First-principles data

chalcopyrite SnZnAs₂ [I4̄2d, No. 122]; GGA-PBEsol; lowest Γ-point phonon frequency excluding acoustic modes (imaginary reported as negative): 59.17 1/cm; direction-averaged lattice contribution to the thermal conductivity at 300 K: 15.24 W/(m·K); lattice thermal conductivity κ⊥ (normal to c) at 300 K: 14.98 W/(m·K); lattice thermal conductivity in the c direction at 300 K: 15.75 W/(m·K); Tr(κL)/3 at 300 K with zero isotopic mass variance: 15.65 W/(m·K); vs measured: thermal conductivity = 7.4 W/(m K) (298 K), thermal conductivity = 15 W/(m K) (chalcopyrite, 300 K)
Ti₂S₂SeTe [P3m1, No. 156]; rVV10; lowest Γ-point phonon frequency excluding acoustic modes (imaginary reported as negative): 31.17 1/cm